{"formula": "tetragonal Cr8Rh", "sg": "I4/mmm, no. 139", "case": "(101) facet, 8.1 Å thick", "xc": "PBEsol", "surface energy [J m-2]": 3.40}